DFT results

LAK + Boltzmann transport with a constant mean free path predicts that cubic SrHg (Pm-3m) (r²SCAN geometry) (remark: the same calculation in r2SCAN missed its lab check) has an apparent carrier density from the size of the mean Hall coefficient at 295 K of 13.7 ×10²² cm⁻³ and a Hall mobility at 295 K per nm of mean free path of 0.335 cm²/(V s).
PBE0-D3(BJ)//ωB97X-D3(BJ) predicts that the gas-phase addition reaction of OsO4 with HCHO giving OsO2(HCOO)(OH) (remark: not checked against measurements) has an activation enthalpy at 298 K (from separated reactants, singlet path) of 78.9 kJ/mol.
optB88-vdW//rev-vdW-DF2 predicts that Al(CH3)2ClF_ads → Al(CH3)2F_ads + Cl_ads on aluminum-terminated RuAl(100) (remark: the same calculation in rev-vdW-DF2 missed its lab check) has an activation barrier from the adsorbed reactant of 0.17 eV.
RPBE on rescaled rev-vdW-DF2 geometries gives the Al-terminated Al3Ta(110) slab with Hf substituted at one Al site 5.3 Å below the surface (remark: the same calculation in rev-vdW-DF2 missed its lab check on pure metals) a substitution energy (Hf taken from solid Hf, Al returned to solid Al) of 1.21 eV.
HSE06 on r2SCAN+rVV10 geometries predicts that a single layer of Ga2S3 adopting an α-In2Se3-type lattice (relaxed from an initially polar configuration at a biaxial strain of -4%, lower cations in fourfold and upper cations in sixfold coordination) (remark: not checked against measurements) has a calculated band gap of 2.53 eV.
LC-ωPBE-D3(BJ)/SMD//B3LYP-D4 predicts that the conversion of H2O2 and Si(OH)(SiH3)2(SnH3) to H2O and Si(OH)(SiH3)(SnH3)(OSiH3) in an aqueous medium (1 M undissociated species in pure water, implicit solvent only) (remark: checked against only a few measurements) has a Gibbs energy of reaction at 25 °C of -503.5 kJ/mol.
binary-encounter-Bethe (BEB) theory on Hartree-Fock orbitals with an ωB97M-V threshold gives gaseous ZnMe(O2CH) (name: (formato)(methyl)zinc) (remark: not checked against measurements) a total electron-impact ionization cross section at 100 eV of 9.74 Å², a total electron-impact ionization cross section at 200 eV of 8.45 Å², a total electron-impact ionization cross section at 500 eV of 5.47 Å² and a total electron-impact ionization cross section at 1000 eV of 3.49 Å².
r2SCAN+rVV10 gives an isolated slab with 8 metal-atom layers built from bulk P21/c Hf0.5Zr0.5O2 in the (-101) orientation (Hf and Zr on alternating planes, each surface covered with 3 HCl per 35 Å² cell) (remark: not checked against measurements) a mean cation Bader charge in cation layer 1 (counted from the surface, mean of both faces) of 2.60 e, a mean cation Bader charge in cation layer 2 (counted from the surface, mean of both faces) of 2.66 e, a mean cation Bader charge in cation layer 3 (counted from the surface, mean of both faces) of 2.66 e and a mean cation Bader charge in cation layer 4 (counted from the surface, mean of both faces) of 2.66 e.
LAK predicts that orthorhombic Y5Pd2In4 (Pbam) (geometry optimized at the r²SCAN level, axis convention c < a < b) has a ballistic conductance per area (across the (001) plane) of 0.387 ×10¹⁵ S/m², a ballistic conductance per area (across the (100) plane) of 0.264 ×10¹⁵ S/m², a ballistic conductance per area (across the (010) plane) of 0.193 ×10¹⁵ S/m², a ballistic conductance per area (across the (110) plane) of 0.257 ×10¹⁵ S/m², a ballistic conductance per area (across the (101) plane) of 0.391 ×10¹⁵ S/m² and a ballistic conductance per area (across the (011) plane) of 0.385 ×10¹⁵ S/m².
ωB97M-V/C-PCM//B3LYP-D4 with no outer waters predicts that the aqueous equilibrium [Ga(H2O)6]³⁺ + C2H4O7P2⁴⁻ ⇌ [Ga(C2H5O7P2)(OH)(H2O)2]⁻ + 3 H2O (ligand, in any protonation state: 1-hydroxyethane-1,1-diphosphonate) (remark: the same calculation in ωB97M-V/SMD missed its lab check) has a log10 of the binding constant at 25 °C of 82.5.
r2SCAN+rVV10 gives perovskite-phase LaAlO3 (stress-free, space group Imma) (remark: not checked against measurements) a shortest pseudocubic lattice constant of 3.775 Å, a middle pseudocubic lattice constant of 3.784 Å, a longest pseudocubic lattice constant of 3.784 Å, a volume per formula unit of 54.04 Å³ and a largest displacement from an ideal site of 0.18 Å.
r2SCAN+SOC predicts that β-ditantalum hydride (structure optimized with r2SCAN, axes chosen so that c > b > a) has a mean Fermi velocity of 6.32 ×10⁵ m/s.
r2SCAN+rVV10 predicts that a (001)-oriented ferroelectric PbTiO3 film (P4mm) sandwiched between short-circuited nickel-terminated NiAl(001) electrodes (17 cation planes with PbO outermost, NiAl (structure type CsCl) strained to the film's in-plane cell, sharp-interface monodomain model) (remark: not checked against measurements) has an out-of-plane electric field in the film (negative if it opposes the polarization) of -2.0 MV/cm.
r²SCAN predicts that cubic tungsten (Im-3m) (under uniaxial tension along [100], all other stress components relaxed) has a transverse strain (perpendicular to the load and to [010], at 1% tensile strain) of -0.3 %, a transverse strain (perpendicular to the load and to [010], at 2.5% tensile strain) of -0.7 %, a transverse strain (perpendicular to the load and to [010], at 5% tensile strain) of -1.3 %, a transverse strain (perpendicular to the load and to [010], at 7.5% tensile strain) of -2.0 %, a transverse strain (perpendicular to the load and to [010], at 10% tensile strain) of -2.7 % and a transverse strain (perpendicular to the load and to [010], at 12.5% tensile strain) of -3.6 %.
PBE0-D3(BJ)//ωB97X-D3(BJ) gives the reactant-side complex in the gas-phase protolytic ligand exchange AlF3 + HN(CH3)2 → Al(N(CH3)2)F2 + HF (multiplicity = 1) (remark: not checked against measurements) an enthalpy at 298 K relative to the separated reactants of -187.6 kJ/mol.
HSE06 ΔSCF on r2SCAN+rVV10 geometries predicts that a C atom (in CHF2; bonded to H and 2 F, and to Si of the surface) of reacted CF2 (turned into CHF2 (with H from the slab, on Si)) on Si(110), with one H on each top Si atom (coverage 0.80 per nm²) (remark: other products may be lower) has a core-level C 1s binding energy (from the vacuum level of the adsorbate-free surface, calibrated to one measured line) of 293.01 eV.
r²SCAN predicts that slip by 1/6[11-2] on (111) in AlSb (F-43m) (in the glide set, under 3% tensile strain along the plane's normal, counting the work against that constant stress) (remark: not checked against measurements) has a unstable stacking fault energy (relaxed only along the normal) of 1047 mJ/m², a fraction of the slip at the energy's maximum (relaxed only along the normal) of 0.5, a greatest restoring stress (relaxed only along the normal) of 13.74 GPa and a fault energy after the whole slip (relaxed only along the normal) of 24.3 mJ/m².
DD-PBE0 on HSE06 geometries predicts that gallium-site arsenic (AsGa) in wurtzite gallium nitride (charge +1, spin 1/2, about C3v symmetry, nucleus: Ga with 4 N at 1.93 to 2.01 Å, 3.86 Å from the atom with the most spin, mean of 6 alike) (remark: this charge is never the stable one; the isotropic part lacks core polarization) has an isotropic ⁶⁹Ga hyperfine coupling a of -9.68 MHz and an axial ⁶⁹Ga hyperfine coupling b (A∥ = a + 2b) of 0.38 MHz.
r²SCAN predicts that gallium-site platinum (PtGa) in monoclinic IGZO (P2/m) (net charge -1, row-wise ordering of Ga and Zn atoms) has a Bader charge of O (mean over 2 atoms 2.0 Å from the defect's centre) of -1.18 e, a Bader charge of O (mean over 2 atoms 2.1 Å from the defect's centre) of -1.17 e, a Bader charge of O (one atom 2.7 Å from the defect's centre) of -1.27 e, a Bader charge of Zn (mean over 2 atoms 2.9 Å from the defect's centre) of 1.33 e, a Bader charge of Zn (mean over 2 atoms 3.0 Å from the defect's centre) of 1.34 e and a Bader charge of Ga (one atom 3.2 Å from the defect's centre) of 1.93 e.
vdW-DF2 predicts that pyridine adsorbed on bare NiAl(110) (coverage 1.08 per nm², intact) has a shortest bond from adsorbate N to surface Al of 2.14 Å.
RPBE//rev-vdW-DF2 predicts that the surface reaction Ta(NH3)F(ads) → Ta(NH2)(HF)(ads) on N-terminated ε-TaN(10-11) (remark: this method puts whole depositions too far uphill) has a reaction energy (each species adsorbed separately) of 1.65 eV.
rev-vdW-DF2//r2SCAN+rVV10 predicts that a full inhibitor layer of butanoic acid (bound by nPrCOOH → C4H7O* + O* + ½ H2) on Mo(110) (clean surface) (1.54 nm² slab cell, inhibitor loading 3.9 molecules/nm²) (remark: r2SCAN+rVV10 missed its lab check on layers' densities and losses; the first product reacted further) has a mean reaction energy per molecule of -3.33 eV and a reaction energy of putting back the most weakly held molecule of -2.58 eV.
HSE06 on r2SCAN geometries predicts that one additional K atom in an sp²-bonded amorphous BN network (EF at midgap) (remark: not checked against measurements; the glass is a bond-switching model; the guest binds to a flaw of the glass in some cells) has a most stable charge state of 1 e.
HSE predicts that a vacancy of Hf next to interstitial H in HfSiO4 (I41/amd) (in its lowest form at each charge) (remark: not checked against measurements) has a relaxation volume (charge -1, Fermi level at the valence band top) of 5.2 Å³, a relaxation volume (charge -1, Fermi level at the conduction band bottom) of 1.2 Å³, a slope of the formation energy with tensile biaxial strain in the (001) plane (charge -1, Fermi level at the valence band top) of -37 meV/%, a slope of the formation energy with tensile strain under uniaxial stress along [100] (charge -1, Fermi level at the valence band top, minimum over orientations) of -75 meV/% and a slope of the formation energy with tensile strain under uniaxial stress along [100] (charge -1, Fermi level at the valence band top, maximum over orientations) of 39 meV/%.